Computed values

- La-substituted polar orthorhombic Hf0.5Zr0.5O2 with La on 6.25% of cation sites and 1.56% of the O sites vacant to compensate it, (111) film with ε_xx = ε_yy = 0% in the film plane, one Hf15Zr15La2O63 SQS supercell, homogeneous reversal via space group Pbcm, O atoms traversing the cation planes: HSE06 on r²SCAN+rVV10 geometries calculated electronic band gap (at the transition state) 5.06 eV
- clean Ru(0001) surface, surface Ru atom (bonded to 9 Ru, and to Cl and Mo of the adsorbate; 0.1 Å above the adsorbate-free surface's top heavy atom) beside reacted MoOCl4 (split into ClMoO (on Ru) and 3 × Cl (on Ru)), adsorption density 0.99 nm⁻²: PBEsol ΔSCF on r²SCAN+rVV10 geometries (remark: its lab check passed, but had no case like this; other products may be lower) Ru 3d5/2 binding energy (referenced to the Fermi level, calibrated to one measured line) 279.92 eV, Ru 3d5/2 core-level shift with respect to the substrate line -0.07 eV
- the reaction TiH(NH2)F* → TiHF* + NH2* on N/Ti-terminated TiN(100): RPBE//rev-vdW-DF2 (remark: this method puts whole depositions too far uphill) Δ_rE for separately adsorbed species 1.34 eV
- O vacancy near the interface of a HfO2 and SiO2 bilayer on Si(001), HfO2 outermost, 1.1 Å into the amorphous SiO2 from interface 1, the upper (001) face of Si against SiO2, total charge 0, reaction: Si-Si + HF → Si-F + H-Si: RPBE (remark: one path at one site in one model; may include a change elsewhere in the stack; not checked against measurements) E_a,fwd 1.11 eV, back-reaction barrier, E_b,rev 2.69 eV, reaction energy -1.58 eV